Computed values

GGA-PBEsol run on antipolar orthorhombic (Pbca) Hf0.5Zr0.5O2 with Yb on 6.25% of the cation sites and compensating vacancies on 1.56% of the O sites, stress-free, one quasi-random Hf15Zr15Yb2O63 cell (remark: not checked against measurements; 4f levels left out) finished: theoretical electronic band gap (counting any defect levels) = 3.51 eV
rev-vdW-DF2 run on 4-layer stack of H-MoTe2 in AbA BaB AcA CaC stacking, sites lettered from the bottom, anions in capitals (remark: not checked against measurements) finished: theoretical electronic band gap = 0.81 eV
HSE06 on r2SCAN+rVV10 geometries run on 12.5 cat.% Ta-doped tetragonal ZrO2 (P42/nmc) with compensating vacancies on 3.12% of cation sites, stress-free, one quasi-random Zr27Ta4O64 cell (remark: not checked against measurements) finished: theoretical electronic band gap (counting any defect levels) = 5.17 eV
HSE06 on r2SCAN+rVV10 geometries run on (31-40)-oriented 180° domain wall in GaP with the wurtzite structure, an IDB* with a kink every 3½ cells, whose step moves those kinks (remark: not checked against measurements; small changes of the gap are unreliable) finished: theoretical electronic band gap (of a single domain, on the supercell's k-mesh) = 2.13 eV, theoretical electronic band gap (with the walls, on the supercell's k-mesh) = 2.15 eV, valence band maximum relative to that of a single domain = -0.03 eV, conduction band minimum relative to that of a single domain = -0.01 eV